Computed values

When a neutral Al-on-Ta antisite in TaIrAl [P-62m] (27-atom cell, from the pure elements) is calculated with PET-MAD-S 1.6 (machine-learned potential), the formation energy is -0.21 eV.